Computed values

[r2SCAN with HSE06 band edges] IrSi contact on CdTe(110) (remark: this method failed a lab check: a barrier's change between two contacts on one III–V crystal; this method failed a lab check: a barrier's change between two nitrides or other such compounds on Si or Ge): electron barrier height = 0.155 eV, hole barrier height = 1.09 eV
[r2SCAN+rVV10] Im-3m Nb(110) on Fm-3m Cu(110), fit 3: interface separation energy = 3.57 J/m^2, shortest film–substrate distance = 2.46 Å, ΔΦ (Nb relative to Cu) = 0.117 eV